PBE0-D3(BJ) on a saddle from the learned potential OrbMol-v2 run on ligand-exchange pathway from In(CH3)3 + Zn(C2H5)2 to In(C2H5)(CH3)2 + Zn(C2H5)(CH3) in the gas phase (remark: not checked against measurements; DFT didn't confirm this saddle) finished: relative electronic energy ΔE of the singlet TS (separated reactants as zero) = -21.0 kJ/mol
ωB97M-V on a saddle from the learned potential OrbMol-v2 run on the gas-phase abstraction Ta(CH3)3Cl2 + H → Ta(CH3)3Cl + HCl (remark: not checked against measurements; DFT didn't confirm this saddle; strong spin-orbit coupling is left out) finished: doublet transition-state energy without ZPE, relative to the free reactants = -7.5 kJ/mol
r2SCAN-D4 on a saddle from the learned potential OrbMol-v2 run on oxidative addition reaction Ni(CO)3 + HCl → NiHCl(CO)3 in the gas phase (remark: not checked against measurements; DFT didn't confirm this saddle) finished: relative electronic energy ΔE of the singlet TS (separated reactants as zero) = 64.5 kJ/mol
PW6B95-D3(BJ) on a saddle from the learned potential OrbMol-v2 run on gas-phase conversion of MoOF4 to MoO(HCOO)F3 via protonolysis by HCOOH with release of HF (remark: not checked against measurements; DFT didn't confirm this saddle) finished: relative electronic energy ΔE of the singlet TS (separated reactants as zero) = -36.5 kJ/mol
PW6B95-D3(BJ) on a saddle from the learned potential OrbMol-v2 run on gas-phase oxidative addition TaHCp2 + H2 → TaH3Cp2 (remark: not checked against measurements; DFT didn't confirm this saddle; strong spin-orbit coupling is left out) finished: transition-state electronic energy relative to the separated reactants (triplet path) = 253.8 kJ/mol
PW6B95-D3(BJ) on a saddle from the learned potential OrbMol-v2 run on gas-phase oxidative addition Ru(PhEt) + SiH4 → RuH(PhEt)(SiH3), PhEt: ethylbenzene (remark: not checked against measurements; DFT didn't confirm this saddle) finished: relative electronic energy ΔE of the singlet TS (separated reactants as zero) = 33.9 kJ/mol
r2SCAN-D4 on a saddle from the learned potential OrbMol-v2 run on gas-phase oxidative addition Ru(cymene) + SiH4 → RuH(cymene)(SiH3), cymene: p-cymene (remark: not checked against measurements; DFT didn't confirm this saddle) finished: relative electronic energy ΔE of the singlet TS (separated reactants as zero) = 42.5 kJ/mol
ωB97M-V on a saddle from the learned potential OrbMol-v2 run on ligand-exchange pathway from PtCl2(CO)2 + Si2H6 to PtHCl(CO)2 + SiH3SiH2Cl in the gas phase (remark: not checked against measurements; DFT didn't confirm this saddle) finished: relative electronic energy ΔE of the singlet TS (separated reactants as zero) = 82.7 kJ/mol
r2SCAN-D4 on a saddle from the learned potential OrbMol-v2 run on abstraction reaction SiH3CH3 + OH → SiH2CH3 + H2O in the gas phase (remark: not checked against measurements; DFT didn't confirm this saddle) finished: doublet transition-state energy without ZPE, relative to the free reactants = -17.4 kJ/mol
PBE0-D3(BJ) on a saddle from the learned potential OrbMol-v2 run on the gas-phase oxidative addition MoBr4 + Si2H6 → Mo(SiH3)2Br4 (remark: not checked against measurements; DFT didn't confirm this saddle) finished: saddle-point electronic energy relative to the reactant asymptote on the singlet PES (step 2 of 2) = 89.0 kJ/mol
PBE0-D3(BJ) on a saddle from the learned potential OrbMol-v2 run on gas-phase oxygen transfer RhCp + N2O → RhOCp + N2 (remark: not checked against measurements; DFT didn't confirm this saddle) finished: relative electronic energy ΔE of the singlet TS (separated reactants as zero) = -13.2 kJ/mol
PBE0-D3(BJ) on a saddle from the learned potential OrbMol-v2 run on abstraction reaction YCl3 + SiH3 → YCl2 + SiH3Cl in the gas phase (remark: not checked against measurements; DFT didn't confirm this saddle) finished: doublet transition-state energy without ZPE, relative to the free reactants = -9.5 kJ/mol
ωB97M-V on a saddle from the learned potential OrbMol-v2 run on gas-phase insertion reaction of SiCl2 with ZrF4 giving Zr(SiCl2F)F3 (remark: not checked against measurements; DFT didn't confirm this saddle) finished: saddle-point electronic energy relative to the reactant asymptote on the singlet PES (step 2 of 2) = -36.0 kJ/mol
ωB97M-V on a saddle from the learned potential OrbMol-v2 run on gas-phase insertion reaction of SiF2 with Al(CH3)2Cl giving Al(SiF2CH3)(CH3)Cl (remark: not checked against measurements; DFT didn't confirm this saddle) finished: relative electronic energy ΔE of the singlet TS (separated reactants as zero) = -18.5 kJ/mol
PW6B95-D3(BJ) on a saddle from the learned potential OrbMol-v2 run on the gas-phase ligand exchange RhCl(CO)2 + Si2H6 → RhH(CO)2 + SiH3SiH2Cl (remark: not checked against measurements; DFT didn't confirm this saddle) finished: saddle-point electronic energy relative to the reactant asymptote on the singlet PES (step 1 of 2) = -76.4 kJ/mol
PW6B95-D3(BJ) on a saddle from the learned potential OrbMol-v2 run on gas-phase reaction Si(CH3)2(N(CH3)2)2 + Si(NH2)4 → Si(CH3)2(NH2)(N(CH3)2) + Si(NH2)3(N(CH3)2), second reactant: a molecular model of an amino group; surface modeled: silicon nitride (remark: not checked against measurements; DFT didn't confirm this saddle) finished: saddle-point electronic energy relative to the reactant asymptote on the singlet PES (step 2 of 2) = 87.1 kJ/mol
PBE0-D3(BJ) on a saddle from the learned potential OrbMol-v2 run on gas-phase reaction Si(OCH3)3(CH2CH2CH3) + SiH(NH2)3 → SiH(OCH3)2(CH2CH2CH3) + Si(NH2)3(OCH3), second reactant: a molecular model of a hydride on nitride; surface modeled: silicon nitride (remark: not checked against measurements; DFT didn't confirm this saddle) finished: relative electronic energy ΔE of the singlet TS (separated reactants as zero) = 62.2 kJ/mol
PBE0-D3(BJ) on a saddle from the learned potential OrbMol-v2 run on gas-phase oxidative insertion of Cu(acac) into H2 to give CuH2(acac), acac: acetylacetonate (remark: not checked against measurements; DFT didn't confirm this saddle) finished: transition-state electronic energy relative to the separated reactants (triplet path, step 1 of 2) = 227.6 kJ/mol, transition-state electronic energy relative to the separated reactants (triplet path, step 2 of 2) = 279.7 kJ/mol
r2SCAN-D4 on a saddle from the learned potential OrbMol-v2 run on reaction RuCl4(g) + SiH4(g) → Ru(SiH3)Cl3(g) + HCl(g) (remark: not checked against measurements; DFT didn't confirm this saddle; a ground state's spin is unsure) finished: relative electronic energy ΔE of the singlet TS (separated reactants as zero) = 77.5 kJ/mol, transition-state electronic energy relative to the separated reactants (triplet path) = -13.6 kJ/mol
ωB97M-V on a saddle from the learned potential OrbMol-v2 run on the gas-phase ligand exchange Ni(CH2CHCH2)2 + Al(CH3)3 → Ni(CH2CHCH2)(CH3) + Al(CH2CHCH2)(CH3)2 (remark: not checked against measurements; DFT didn't confirm this saddle) finished: saddle-point electronic energy relative to the reactant asymptote on the singlet PES (step 1 of 2) = -27.0 kJ/mol
PW6B95-D3(BJ) on a saddle from the learned potential OrbMol-v2 run on oxidative addition reaction CoCl2 + NH3 → CoH(NH2)Cl2 in the gas phase (remark: not checked against measurements; DFT didn't confirm this saddle) finished: doublet transition-state energy without ZPE, relative to the free reactants = 237.5 kJ/mol
PBE0-D3(BJ) on a saddle from the learned potential OrbMol-v2 run on gas-phase abstraction Pt(MeCp)(CH3)3 + Cl → Pt(MeCp)(CH2)(CH3)2 + HCl (remark: not checked against measurements; DFT didn't confirm this saddle) finished: doublet transition-state energy without ZPE, relative to the free reactants = -58.0 kJ/mol
ωB97M-V on a saddle from the learned potential OrbMol-v2 run on the gas-phase ligand exchange NbCl5 + Al(N(CH3)2)3 → Nb(N(CH3)2)Cl4 + Al(N(CH3)2)2Cl (remark: not checked against measurements; DFT didn't confirm this saddle) finished: saddle-point electronic energy relative to the reactant asymptote on the singlet PES (step 2 of 2) = -98.3 kJ/mol